MoRuSi [Pnma, no. 62]
functional: SOGGA
density of states within about 0.4 eV of the Fermi energy: 0.829 states/eV per atom

PtAuIn3 [P2/c, no. 13], superlattice with 2/2 periodicity
functional: r2SCAN meta-GGA
density of states within about 0.4 eV of the Fermi energy: 0.298 states/eV per atom